Computed values

Crystal  Space group  Functional  Result
LiScCrF6  P2/c, #13  r²SCAN+rVV10  volume 11.3 Å³ per atom
sodium hexafluoroarsenate(V)  Fm-3m, #225  G0W0 from r²SCAN  calculated excess of the least direct gap over the band gap by G0W0, before the exciton 0.00 eV
honeycomb-ordered Na3Ni2SbO6  -  r²SCAN+U  volume 10.8 Å³ per atom
dicobalt silicate  Pnma, #62  r²SCAN+U  net moment 0.00 μB per atom